{"compound": "ZnEt2 adsorbed on TiN(111), with a full layer of O in the places of the next N, and H on one O in three", "system": "coverage 0.62 per nm², intact", "method": "r2SCAN+rVV10", "remark": "an idealized termination", "deformation energy of the surface [eV]": 0.08, "deformation energy of the adsorbate [eV]": 0.36, "interaction energy of the deformed adsorbate and surface [eV]": -1.22, "nonlocal dispersion term of the adsorption energy [eV]": -0.41}
{"compound": "2×1-reconstructed Si(001) with rebonded SB steps, otherwise H-terminated", "system": "reaction Si2H6(g) → Si2H5* + H* (dissociative adsorption) at two neighbouring rebonded atoms at a step's foot (bare Ge and bare Ge), 4.73 nm² cell", "method": "r2SCAN+rVV10", "length of the new Si-Ge bond in the product [Å]": 2.38, "length of the new H-Ge bond in the product [Å]": 1.54}
{"compound": "bare Cu(111) slab", "system": "reaction [C4H10N]* + Ru(EtCp)2 → EtCp* + [C4H10N]Ru(EtCp) (Ru(EtCp)2 = bis(ethylcyclopentadienyl)ruthenium) at a full inhibitor layer of butylamine (bound by BuNH2 → C4H10N* + ½ H2; 6.1 per nm²), 1.48 nm² cell, gas at 10 Pa", "method": "transition-state theory on optB88-vdW//r2SCAN+rVV10", "remark": "not checked against measurements; a surface atom is drawn up, over an unknown barrier; an inhibitor lifts off the surface, over an unknown barrier; from a constrained structure, not a true saddle; with estimated vibrations", "log10 of the rate constant of the reaction from the adsorbed state in s⁻¹ (250 °C)": -37.7}
{"compound": "the reaction SiCH3* + H* → CH4* + Si* on Ni/Si-terminated NiSi(111)", "method": "RPBE//rev-vdW-DF2", "activation barrier from the separately adsorbed reactants [eV]": 2.28}